Computed values

formula & symmetry & system & method & remark & average distance from the impurity site to the 5 nearest atoms [Å] \\
\hline
Nb$_5$Ba$_2$O$_9$ & P4/mmm, No. 123 & Au incorporated on the Nb sublattice ($\mathrm{Au_{Nb}}$) (5-fold site), 1 in every 10 substituted & DFT (r2SCAN) & doubtful: the result may have an error that comes from the set-up or the analysis & 2.418 \\